Simulation summary

- gaseous TaF5(C2H4), name: (ethylene)pentafluorotantalum: ωB97X-D3(BJ) maximum bond angle θ(F-Ta-F) 168 deg
- gaseous Ta(CF3)F4, name: tetrafluoro(trifluoromethyl)tantalum: ωB97X-D3(BJ) maximum bond angle θ(F-Ta-F) 163 deg
- gaseous TaF4Cl⁻, doublet, anion of: chlorotetrafluorotantalum: ωB97X-D3(BJ) maximum bond angle θ(F-Ta-F) 128 deg